| Crystal | System | Functional | Remark | Energy barrier relative to the adsorbed reactants [eV] | Transition-state energy relative to the separated reactants [eV] | Transition-state energy relative to the adsorbed products [eV] | Overall barrier height including desorption, max(E_j − E_i) over all states i and later states j [eV] |
|---|---|---|---|---|---|---|---|
| α-cristobalite SiO2(101) surface with 4.9 single silanol groups/nm² | reaction O-H* + SnMe4 → O-SnMe3* + CH4 (first ligand exchange), 1.63 nm² cell | HSE06-D3(BJ)//r2SCAN+rVV10 with a CCSD(T) cluster correction | r2SCAN+rVV10 missed its lab check on barriers | 1.39 | 0.85 | 2.36 | 1.39 |